GGA-PBEsol predicts that C2 Hg1 Se2 (Pc) has an energy of formation of 0.6 eV/atom.
DFT-LDA predicts that Ba$_{2}$TiNbO$_{6}$ (barium titanium niobium oxide) (Fm$\bar{3}$m) has a volume of 13 Å³/atom.
MACE-MPA-0 (machine-learned potential) gives Li$_{2}$CoMn$_{3}$O$_{8}$ (lithium cobalt manganese oxide) (R$\bar{3}$m) (uniaxially strained by +1% along [11$\bar{2}$0]) a volume of 10 Å³/atom.
MS2 predicts that Al$_{2}$TaNbO$_{8}$ (aluminum tantalum niobium oxide) (C2/m) has a hole mass (harmonic mean over directions) of 1.711 m_e.